| Compound | Space group | System | Method | Remark | Result | lab value |
|---|---|---|---|---|---|---|
| a free-standing (10-10) film of 6 cation layers cut from wurtzite (P63mc) GaN | - | 2×1 cell, with 1 NH3 taken up on each face per 33 Å² cell | r2SCAN+rVV10 | not checked against measurements | spacing between cation layers 1 and 2 (counted from the surface, mean of both faces) 2.722 Å; spacing between cation layers 2 and 3 (counted from the surface, mean of both faces) 2.750 Å; spacing between cation layers 3 and 4 (counted from the surface, mean of both faces) 2.753 Å | - |
| amorphous indium-gallium oxide (1:5 In:Ga) | - | Ga atom (bonded to 4 O at 1.82 to 1.87 Å) (the higher in coupling of 2 such), melt-quench model no. 1, without defects | HSE06 on r2SCAN geometries | such values missed their lab check; a learned potential made the glass | quadrupole coupling C_Q of ⁷¹Ga 7.5 MHz | - |
| amorphous InGaZnO4 (cooled at 3 K/ps) | - | O atom (bonded to 2 In and 1 Zn; 2.77 Å from the defect) at an O vacancy (charge +2; the missing O was bonded to 2 In and 1 Ga; nearest metals In at 2.5 Å, In at 2.6 Å, Ga at 2.6 Å, Ga at 3.2 Å and Zn at 3.2 Å) | LAK on r2SCAN geometries | such values missed their lab check; a learned potential made the glass | quadrupole coupling C_Q of ¹⁷O 4.55 MHz | - |
| the gas-phase reaction CH3NCNCH3 → CH3NC + CH3N | - | - | rev-vdW-DF2//PBE0-D3(BJ) | not checked against measurements | reaction enthalpy at 298 K 357.2 kJ/mol | - |
| gas-phase reaction Zr(OiPr)4 + H2S → Zr(OiPr)3(SH) + iPrOH | - | - | ωB97M-V//PBE0-D3(BJ) | not checked against measurements | reaction enthalpy at 298 K 38.2 kJ/mol; Gibbs energy of reaction at 298 K and 1 bar 30 kJ/mol; Gibbs energy of reaction at 500 K and 1 bar 23 kJ/mol; Gibbs energy of reaction at 700 K and 1 bar 15 kJ/mol | - |
| Pd<sub>5</sub>ZnP | P4/mmm, no. 123 | - | RPBE + Boltzmann transport | the same calculation in r2SCAN missed its lab check | phonon-limited resistivity at 373 K (along a) 19.1 μΩ cm; phonon-limited resistivity at 373 K (along c) 16.1 μΩ cm; phonon-limited resistivity at 373 K (averaged over directions) 18.0 μΩ cm | - |
| perovskite compound SrHfO<sub>3</sub> | - | pseudomorphic (110) layer, equibiaxial strain 0%, crystal symmetry P-1 | r2SCAN+rVV10 | not checked against measurements | strain energy relative to the stress-free cell 0.2 meV per formula unit; mean in-plane stress (positive if tensile) -0.1 GPa | - |
| ScAl<sub>7</sub>N<sub>8</sub> | Cm, no. 8 | Ni<sub>Sc</sub>, ordered compound, μ<sub>i</sub> set to the pure elements | r2SCAN with HSE06 band edges | not checked against measurements | formation energy with Fermi level in mid gap 4.67 eV; most stable charge with Fermi level in mid gap 0.00 e | - |
| a-SiO<sub>2</sub> (4.1 OH/nm²) | - | N atom (in a molecule with no bond to the surface; bonded to 2 C and Si; accepting an H bond from O) of intact adsorbed SiH2(NEt2)2, θ = 0.69 nm⁻² | HSE06 ΔSCF on r2SCAN+rVV10 geometries | not checked against measurements; one small patch, and a learned potential made the glass; the surface is metastable, as it has a lower form | core-level N 1s binding-energy shift (relative to N bonded to 2 C and Si in gaseous SiH2(NEt2)2) 0.34 eV | - |
| antipolar orthorhombic (Pbca) HfO2 with Al on 3.12% of the cation sites and Ta on 3.12% of the cation sites | - | stress-free, one quasi-random Hf30AlTaO64 cell | DFT-r2SCAN | not checked against measurements | shortest edge of the pseudocubic cell 4.994 Å; middle edge of the pseudocubic cell 5.051 Å; longest edge of the pseudocubic cell 5.211 Å | - |
| W(110) (clean surface) | - | reaction Hf(OtBu)4 → C16H35HfO4* + H* (by C-H scission; Hf(OtBu)4 = tetrakis(tert-butoxo)hafnium) at a full inhibitor layer of trimethoxy(propyl)silane (bound by Si(nPr)(OMe)3 → SiC5H13O2* + CH2O* + ½ H2; 2.0 per nm²), less one molecule per cell,, 1.48 nm² slab cell, gas phase at 10 Pa | transition-state theory on r2SCAN+rVV10 | not checked against measurements; the reference layer relaxed to a lower form; with estimated vibrations | Arrhenius activation energy of the reaction from the adsorbed state (250 °C) 0.45 eV; log10 of the prefactor of the reaction from the adsorbed state in s⁻¹ (250 °C) 9.7; log10 of the rate constant of the reaction from the adsorbed state in s⁻¹ (250 °C) 5.4; log10 of the reverse rate constant in s⁻¹ (250 °C) 0.3; log10 of the reaction probability per collision (250 °C) -4.1 | - |
| Si(100)-(2×1), with one H on each dimer atom | - | etch step (*Ge)2(*SiH)SiH + H2O2(g) → (*Ge)2SiH(OH) + *SiH(OH) (H2O2 breaking the Si-Si dimer bond; Ge in place of two of the site's Si neighbours), 1.18 nm² cell | RPBE//r2SCAN+rVV10 | not checked against measurements | adsorption energy before reaction (negative if bound) 0.10 eV; reaction energy (from the separated reactants to the product, at the best site found) -4.36 eV | - |
| atomic O adsorbed on Ir(111), with a quarter layer of O in fcc hollows (2×2) | - | θ = 0.98 nm⁻² | vdW-DF2 | - | shortest bond from adsorbate O to surface Ir 2.06 Å | - |
| gas-phase dissociative electron attachment e⁻ + MoCp2(OMe) → MoCp2⁻ + OCH3 | - | - | B2GP-PLYP-D3(BJ)//ωB97X-D3(BJ) | not checked against measurements | thermochemical threshold energy at 0 K 2.07 eV | - |
| amorphous mixed oxide of indium, gallium and zinc in the atomic proportions 2:1:2 | - | Zn atom (bonded to 4 O; 3.91 Å from the defect) at an O vacancy (charge 0; the missing O was bonded to 1 In and 3 Zn; nearest metals Zn at 1.5 Å, Zn at 1.6 Å, In at 2.0 Å, Zn at 3.1 Å and Ga at 3.6 Å) | HSE06 on r2SCAN geometries | such values missed their lab check; a learned potential made the glass | quadrupole coupling C_Q of ⁶⁷Zn 19.5 MHz | - |
| oxygen at the Σ5 (310)[001] symmetric tilt grain boundary in bcc molybdenum | - | most favorable segregation site, 1 solute per 0.78 nm² | DFT-r2SCAN | - | shortest O-Mo distance from the solute 2.11 Å; Bader charge of the O solute -1.26 e; Voronoi volume of the O solute 11.0 Å³ | - |
| β-Si<sub>3</sub>N<sub>4</sub>(0001) substrate with reactive-site densities of 6.0 OH/nm² and 6.0 NH/nm² | - | reaction O-H* + HfCl4 → O-HfCl3* + HCl (first ligand exchange), A = 1.50 nm² per surface cell | ωB97M-V//r2SCAN+rVV10 | r2SCAN+rVV10 missed its lab check on barriers; a lower path may exist | activation barrier (from the adsorbed state) 1.10 eV; transition-state energy (relative to the separated reactants) -0.01 eV; reverse barrier (from an intermediate) 0.60 eV; overall barrier (largest rise from any state to a later one, desorption included) 1.18 eV | - |
| bare RuAl(110) | - | C atom (in C4H4S; bonded to H and C, and to Al and 2 Ru of the surface) of reacted thiophene (rearranged), coverage 1.00 per nm² | r2SCAN+rVV10 | other products may be lower | bond length C-H 1.10 Å; bond length C-C 1.59 Å; bond length C-Al (to the surface) 2.01 Å; shortest bond length C-Ru (to the surface) 2.12 Å; longest bond length C-Ru (to the surface) 2.20 Å; height above the adsorbate-free surface's top heavy atom 1.4 Å | - |
| gas-phase reaction WCl4(NMe2)2 → WCl4(NMe2) + NMe2 | - | - | PBE0-D3(BJ) | not checked against measurements | bond dissociation enthalpy at 298 K 192.3 kJ/mol; reaction entropy at 298 K and 1 bar 201 J/(mol K) | - |
| In-doped wurtzite AlN with In on 50% of cation sites | - | zero stress, single Al<sub>24</sub>In<sub>24</sub>N<sub>48</sub> SQS, monodomain state | r2SCAN+rVV10 | not checked against measurements | elastic constant C11 296 GPa; elastic constant C12 127 GPa; elastic constant C13 103 GPa; elastic constant C33 301 GPa; elastic constant C44 77 GPa | - |
| hexagonal WC | P-6m2 | - | RPBE//rev-vdW-DF2 | not checked against measurements | formation energy -0.12 eV per atom | formation enthalpy -9.67 kcal/mol (α, 298.15 K) |
| gas-phase electron-impact dissociative ionization e + SbBr<sub>2</sub> → SbBr⁺ + Br + 2e | - | - | r2SCAN-D4//ωB97X-D3(BJ) | not checked against measurements | thermochemical threshold energy at 0 K 11.05 eV | - |
| Ge(100)-(2×1), with one OH and one H on each dimer, and every OH on the same side of the row | - | band of the O-H stretch of OH bonded to Ge (2 modes per cell) at the reacting site before the step O-H* + Hf(NMe2)4 → O-Hf(NMe2)3* + HNMe2, 1.3 nm² cell | DFT-PBEsol | - | harmonic wavenumber (intensity-weighted mean) 3655 cm-1 | - |
| ZnO | - | Zn<sub>i</sub>, energetically preferred configuration in each charge state | DFT-HSE06 | not checked against measurements | change in formation energy at a hydrostatic volume change of -1.5% (charge +2, Fermi level at the valence band top) 187 meV; change in formation energy at a hydrostatic volume change of +1.5% (charge +2, Fermi level at the valence band top) -185 meV; change in formation energy at -2% biaxial strain in the (001) plane (charge +2, Fermi level at the valence band top) 384 meV; change in formation energy at +2% biaxial strain in the (001) plane (charge +2, Fermi level at the valence band top) -384 meV; change in formation energy at -1% strain under uniaxial stress along [100] (charge +2, Fermi level at the valence band top) 86 meV; change in formation energy at +1% strain under uniaxial stress along [100] (charge +2, Fermi level at the valence band top) -24 meV | - |
| orthorhombic TiNiSi | - | r²SCAN meta-GGA geometry, axes labelled c, a, b from longest to shortest | LAK | - | mean Fermi velocity 2.44 ×10⁵ m/s | - |
| reaction Ti(CH3)* → Ti* + CH3* on Al-terminated γ-TiAl(110) | - | - | harmonic transition-state theory on RPBE//rev-vdW-DF2 | - | log10 of the backward rate constant in s⁻¹ (300 °C, per site at unit coverages) 9.9 | - |
| Al | Fm-3m, no. 225 | unsupported (111) film with a thickness of 1.15 nm, made, slab of 5 atomic layers, ordered Cl adlayer (7.3 atoms/nm²) on the top surface, 300 K, transport along [1-21] | PBEsol on rescaled r2SCAN geometries | not checked against measurements; the adsorbed atoms are so close that they probably repel and overlap | ballistic conductance per width (Fermi level shifted by -0.2 eV) 13.4 G₀/nm; ballistic conductance per width (Fermi level shifted by -0.1 eV) 13.0 G₀/nm; ballistic conductance per width (Fermi level shifted by +0.1 eV) 14.9 G₀/nm; ballistic conductance per width (Fermi level shifted by +0.2 eV) 14.6 G₀/nm | - |
| ZrC | Fm-3m, no. 225 | slip by 1/6[-1-12] on the (111) plane | LDA on r2SCAN geometries | not checked against measurements; this path leads to another fault | unstable stacking fault energy (also relaxed sideways) 2845 mJ/m² | - |
| the gas-phase dissociative electron attachment e⁻ + AlCl2(NC4H8) → AlCl(NC4H8) + Cl⁻ | - | ligand: pyrrolidino | PBE0-D3(BJ)//ωB97X-D3(BJ) | not checked against measurements | thermochemical threshold energy at 0 K 1.45 eV | - |
| a single Ru adatom at a B step (with a triangular microfacet), with Zn in every third site of its edge, of Ru(0001) | - | - | transition-state theory on r2SCAN+rVV10 with PBEsol's prefactor | this method missed its lab check on barriers; the program warned about an electronic state; functionals disagree on its spin; the slab's magnetism may be an artefact; the added element's arrangement is assumed | rate per path of hopping along the step's foot (25 °C) 0.00069 s⁻¹; rate per path of hopping along the step's foot (100 °C) 0.83 s⁻¹; rate per path of hopping along the step's foot (250 °C) 2700 s⁻¹; rate per path of hopping along the step's foot (400 °C) 240000 s⁻¹ | - |
| the gas-phase dissociative ionization e⁻ + Zr(MeCp)2(OMe) → Zr(MeCp)2 + OCH3⁺ (rearranged) + 2 e⁻ | - | - | B2GP-PLYP-D3(BJ)//ωB97X-D3(BJ) | not checked against measurements | thermochemical threshold energy at 0 K 12.11 eV | - |
| W<sub>2</sub>N | I4<sub>1</sub>/amd, no. 141 | random distribution of H on the N sublattice, concentration 9% on the nitrogen sublattice, 3.1 per 100 sites overall | r2SCAN on PBEsol geometries | - | rough share of the projected density of states at the Fermi level (on W) 94 %; rough share of the projected density of states at the Fermi level (on N) 6 %; rough share of the projected density of states at the Fermi level (on H) 0.0 % | - |